LAK on r2SCAN geometries predicts that an O atom (bonded to 3 Ga; 3.37 Å from the defect) at an O vacancy (charge 0; the missing O was bonded to 3 Ga; nearest metals Ga at 1.5 Å, Ga at 1.7 Å, Ga at 2.9 Å, Ga at 3.0 Å and Zn at 3.5 Å) in amorphous Ga-Zn mixed oxide with a molar Ga-to-Zn ratio of 5:1 (remark: such values missed their lab check; a learned potential made the glass) has a C_Q(¹⁷O) of -3.15 MHz. HSE06 on r2SCAN geometries gives an O atom (bonded to 2 Ga and 1 Zn at 1.81 to 2.04 Å) in amorphous Ga-Zn mixed oxide with a molar Ga-to-Zn ratio of 2:1 (defect-free, quenched sample 8) (remark: such values missed their lab check; a learned potential made the glass) a C_Q(¹⁷O) of 5.34 MHz.